formula & system & method & lateral strain ε$_{lat}$ (in-plane) [%] \\
\hline
WMo2ReS8 & two-dimensional crystal, uniaxially strained by +2% along a shortest lattice vector & r²SCAN & -0.630 \\